## monoclinic Al4 Cu1 Ni1 [C2/m, no. 12]
r²SCAN+rVV10 results
density of states within about 0.2 eV of the Fermi level: 0.398 states/eV per atom

## monoclinic Hg1 Mg4 Pb1 Se4 Te2 [Cm, no. 8], under biaxial strain of +3% in the (010) plane, other dimensions fixed
SCAN+rVV10 results
mean electron effective mass: 0.26 m_e